Compound, System, Method, Remark, Result
oxygen-vacancy–fluorine complex near the interface of an amorphous SiO2 film on amorphous InGaZnO4, "d_int = 2.2 Å (in a-InGaZnO4, from interface #2)", r2SCAN, one site in one model; the defect moves or rebonds away from this site; an unsure charge correction; a lower structure may be missing; not checked against measurements, "dissociation energy for release of a free F atom, EF = E_VBM of a-InGaZnO4 3.57 eV; energy required to remove the F atom to a free atom, with the Fermi level at midgap of amorphous InGaZnO4 4.32 eV; fluorine binding energy (positive when bound, relative to the free atom) for EF at the bottom of the conduction band of amorphous InGaZnO4 5.08 eV"
an O vacancy with added F near the interface of amorphous Al2O3 on amorphous InGaZnO4, 1.2 Å into the amorphous Al2O3 from interface 1, HSE06, one site in one model; includes a wider rearrangement of the stack; not checked against measurements, "dissociation energy for release of a free F atom, defect charge q = +1 in both initial and final states 6.03 eV"